Computed values

At the HSE06 level, substitutional nickel on the boron site in zinc-blende boron nitride (charge +1, spin 1, about Cs symmetry, nucleus: Ni with 4 N at 1.77 Å, part of the defect and with the most spin) (remark: transition-metal guests' couplings missed their lab check; much of the isotropic part may be the PAW potential's error; the orbital term is left out, and may be large) shows a smallest-magnitude principal value of the ⁶¹Ni hyperfine tensor of 13.4 MHz, a principal component of A(⁶¹Ni) with the second-largest absolute value of 28.3 MHz, a largest-magnitude principal value of the ⁶¹Ni hyperfine tensor of 105 MHz and a core-polarization contribution to the ⁶¹Ni isotropic hyperfine coupling constant of 54.8 MHz.
At the HSE06 level, substitutional nickel on the silicon site in sinoite (disilicon dinitride oxide) (charge -1, spin 3/2, about C1 symmetry, nucleus: Ni with 1 O at 1.78 Å and 3 N at 1.87 to 1.88 Å, part of the defect and with the most spin) (remark: transition-metal guests' couplings missed their lab check; much of the isotropic part may be the PAW potential's error; the orbital term is left out, and may be large) shows a smallest-magnitude principal value of the ⁶¹Ni hyperfine tensor of 41.9 MHz, a principal component of A(⁶¹Ni) with the second-largest absolute value of 66.4 MHz, a largest-magnitude principal value of the ⁶¹Ni hyperfine tensor of 75.2 MHz and a core-polarization contribution to the ⁶¹Ni isotropic hyperfine coupling constant of 63.7 MHz.